Calculated properties

The (100) surface of DyCuSb2 [P4/nmm] (4.3 Å film) was studied in DFT (PBEsol), where its electronic DOS in a window of about ±0.2 eV centered on the Fermi energy equals 1.925 states/eV per atom, its spin polarisation near the Fermi level equals -84.21 % and its largest atomic spin magnetic moment equals 4.513 μ_B.
Within HSE06+D3(BJ), a neutral S vacancy (site 1 of 4) in Ti2TaMoS8 [Imm2] (24-atom cell) is found to have an electronic DOS in a window of about ±0.4 eV centered on the Fermi energy of 0.287 states/eV per atom.
Ru4TiTa3 [Im-3m] was studied in DFT (r2SCAN), where its V/N equals 15.5 Å³ per atom.
The P_Ge defect in GeAs2Te4 [R-3m] (substitution level 1/4) was studied in optB88-vdW (remark: doubtful: it includes the strain energy of another functional's geometry), where its substitution energy E_sub equals 1.06 eV.